Calculated properties

An ordered monolayer of the phosphonic acid C6H2F5O3P (R-PO(OH)2 → RPO3H* + H*, R = pentafluorophenyl, H* on a surface anion) on unmodified HfO2(-111) in the monoclinic phase (coverage 2.29 molecules nm⁻², 1 per surface cell) was studied in r2SCAN+rVV10 on rev-vdW-DF2 geometries (remark: this kind of calculation missed its lab check; such changes were mostly too negative; protons moved, so the layer isn't quite the equation's product), where its surface-dipole contribution to the work function change on coating (vacuum-level step, no band bending) equals -0.05 eV.
Within rev-vdW-DF2, an ordered monolayer of the amine C8H19N (R-NH2 → RNH2*, R = octyl) on clean Ir(111) single-crystal surface (coverage 4.49 molecules nm⁻², 2 per surface cell) (remark: this kind of calculation missed its lab check; such changes were mostly too negative) is found to have an overlayer-induced change in work function ΔW of -3.40 eV.
Within r2SCAN+rVV10 on rev-vdW-DF2 geometries, an ordered monolayer of the phosphonic acid C11H25O3P (R-PO(OH)2 → RPO3H* + H*, R = undecyl, H* on a surface anion) on pristine (110) surface of rutile TiO2 (coverage 2.61 molecules nm⁻², 1 per surface cell) (remark: this kind of calculation missed its lab check; sensitive to the slab's thickness; such changes were mostly too negative) is found to have a surface-dipole contribution to the work function change on coating (vacuum-level step, no band bending) of -1.12 eV.
An ordered monolayer of the alcohol C10H5F17O (R-OH → RO* + ½ H2, R = 1H,1H,2H,2H-perfluorodecyl) on clean Ni(111) single-crystal surface (coverage 3.21 molecules nm⁻², 1 per surface cell) was studied in r2SCAN+rVV10 on rev-vdW-DF2 geometries (remark: this kind of calculation missed its lab check; such changes were mostly too negative), where its overlayer-induced change in work function ΔW equals -0.19 eV.
An ordered monolayer of the phosphonic acid C12H11O3P (R-PO(OH)2 → RPO3H* + ½ H2, R = biphenyl-4-yl) on clean Pt(111) single-crystal surface (coverage 3.75 molecules nm⁻², 1 per surface cell) was studied in optB88-vdW on rev-vdW-DF2 geometries (remark: this kind of calculation missed its lab check; such changes were mostly too negative; noisy by about 0.05 eV), where its overlayer-induced change in work function ΔW equals -1.98 eV.
An ordered monolayer of the phosphonic acid C2H7O3P (R-PO(OH)2 → RPO3H* + H*, R = ethyl, H* on a surface anion) on bare AlN(10-10) (4.32 molecules per nm², 2 per cell) was studied in r2SCAN+rVV10 on rev-vdW-DF2 geometries (remark: this kind of calculation missed its lab check; such changes were mostly too negative; protons moved, so the layer isn't quite the equation's product; the molecules pull a cation off the surface, and may etch it), where its surface-dipole contribution to the work function change on coating (vacuum-level step, no band bending) equals -0.61 eV.
An ordered monolayer of the carboxylic acid C12H24O3 (R-COOH → RCOO* + ½ H2, R = 11-hydroxyundecyl) on clean Co(0001) single-crystal surface (coverage 5.44 molecules nm⁻², 2 per surface cell) was studied in r2SCAN+rVV10 on rev-vdW-DF2 geometries (remark: this kind of calculation missed its lab check; such changes were mostly too negative), where its overlayer-induced change in work function ΔW equals -1.17 eV.
Within r2SCAN+rVV10 on rev-vdW-DF2 geometries, an ordered monolayer of the aminosilane C12H29NSi (O-H* + R-SiMe2(NMe2) → O-SiMe2R* + HNMe2, R = octyl) on hydroxylated wurtzite ZnO(0001), with 5.6 bridging OH per nm² (coverage 2.22 molecules nm⁻², 2 per surface cell) (remark: this kind of calculation missed its lab check; the polar slab has an unscreened field; such changes were mostly too negative) is found to have a surface-dipole contribution to the work function change on coating (vacuum-level step, no band bending) of 0.71 eV.